{"compound": "amorphous InGaZnO4", "system": "O atom (bonded to 2 Ga and 1 Zn; 2.63 Å from the defect) at an O vacancy holding two H (charge 0; as two H on metals; the missing O was bonded to 2 Ga and 1 Zn; nearest metals Ga at 1.7 Å, Ga at 1.9 Å, Zn at 2.0 Å, Zn at 3.8 Å and In at 3.9 Å)", "method": "HSE06 on r2SCAN geometries", "remark": "such values missed their lab check; a learned potential made the glass", "¹⁷O NMR quadrupolar coupling parameter C_Q [MHz]": 3.52}